First-principles data

Task: estimate the r²SCAN+rVV10 result for the reaction Hf-N + H2 → Hf-H + H-N of one molecule with one Hf-N bond in Hf₂Si₂O₅N₂ in the amorphous state (at one 2.41 Å bond picked as typical, with the attacked Hf bonded to 5 O and 3 N, and the leaving N to 2 Si and 2 Hf at angles of 90°, 97° and 129° to the bond) (remark: a learned potential made the glass).
Answer: zero-point correction ΔE_ZPE for the intact molecule adjacent to the bond before reaction (vs. isolated molecule and pristine glass) 0.18 eV

Task: estimate the r²SCAN+rVV10 result for the reaction Si-O + H2 → Si-H + H-O of one molecule with one Si-O bond in regular-density glassy SiO₂ (structure created by bond switching) (at one 1.62 Å bond picked for a low transition state, with the attacked Si bonded to 4 O, and the leaving O to 2 Si at an angle of 122° to the bond) (remark: the glass is a bond-switching model).
Answer: zero-point correction ΔE_ZPE for the intact molecule adjacent to the bond before reaction (vs. isolated molecule and pristine glass) 0.07 eV

Q: What does r²SCAN+rVV10 give for the reaction Ge-Se + HF → Ge-F + H-Se of one molecule with one Ge-Se bond in GeSe₂ in the amorphous state (at one 2.38 Å bond picked as typical, with the attacked Ge bonded to 4 Se, and the leaving Se to 2 Ge at an angle of 80° to the bond) (remark: a learned potential made the glass)?
A: The zero-point correction ΔE_ZPE for the intact molecule adjacent to the bond before reaction (vs. isolated molecule and pristine glass) is 0.04 eV, the change in zero-point energy from the isolated gas molecule and empty glass to the transition state is -0.06 eV and the zero-point vibrational energy correction to the reaction energy (isolated molecule and bare glass as reactants) is 0.01 eV.

Task: estimate the r²SCAN+rVV10 result for the reaction B-N + HBr → B-Br + H-N of one molecule with one B-N bond in amorphous sp² network of BN (at one 1.44 Å bond picked as typical, with the attacked B bonded to 3 N, and the leaving N to 3 B at angles of 110° and 119° to the bond) (remark: the glass is a bond-switching model).
Answer: zero-point correction ΔE_ZPE for the intact molecule adjacent to the bond before reaction (vs. isolated molecule and pristine glass) 0.05 eV and zero-point vibrational energy correction to the reaction energy (isolated molecule and bare glass as reactants) 0.17 eV

Task: estimate the r²SCAN+rVV10 result for the reaction Te-O + NH3 → Te-NH2 + H-O of one molecule with one Te-O bond in amorphous TeO2 (at one 2.12 Å bond picked for a low product, with the attacked Te bonded to 4 O, and the leaving O to 2 Te at an angle of 141° to the bond) (remark: a learned potential made the glass; other bonds change too).
Answer: zero-point correction ΔE_ZPE for the intact molecule adjacent to the bond before reaction (vs. isolated molecule and pristine glass) 0.16 eV and zero-point vibrational energy correction to the reaction energy (isolated molecule and bare glass as reactants) 0.11 eV

Task: estimate the r²SCAN+rVV10 result for the reaction Si-N + CH3OH → Si-OCH3 + H-N of one molecule with one Si-N bond in Si₂N₂O in the amorphous state (at one 1.72 Å bond picked as typical, with the attacked Si bonded to 4 N, and the leaving N to 3 Si at angles of 118° and 128° to the bond) (remark: a learned potential made the glass).
Answer: zero-point correction ΔE_ZPE for the intact molecule adjacent to the bond before reaction (vs. isolated molecule and pristine glass) 0.21 eV

Task: estimate the r²SCAN+rVV10 result for the reaction Ge-Ge + H2S → Ge-SH + H-Ge of one molecule with one Ge-Ge bond in amorphous GeSe (at one 2.6 Å bond picked as typical, with the attacked Ge bonded to 3 Se and 1 Ge, and the leaving Ge to 2 Se and 1 Ge at angles of 94° and 103° to the bond) (remark: a learned potential made the glass; other bonds change too).
Answer: zero-point correction ΔE_ZPE for the intact molecule adjacent to the bond before reaction (vs. isolated molecule and pristine glass) 0.06 eV

Task: estimate the r²SCAN+rVV10 result for the reaction Si-O + CH3OH → Si-OCH3 + H-O of one molecule with one Si-O bond in Si₃₀C₁₀O₅₅H₃₀ model of organosilicate glass (SiCOH) with a methyl-to-silicon ratio of 1:3 (at one 1.6 Å bond picked as typical, with the attacked Si bonded to 4 O, and the leaving O to 2 Si at an angle of 147° to the bond) (remark: the glass is a bond-switching model).
Answer: zero-point correction ΔE_ZPE for the intact molecule adjacent to the bond before reaction (vs. isolated molecule and pristine glass) 0.07 eV and zero-point vibrational energy correction to the reaction energy (isolated molecule and bare glass as reactants) 0.07 eV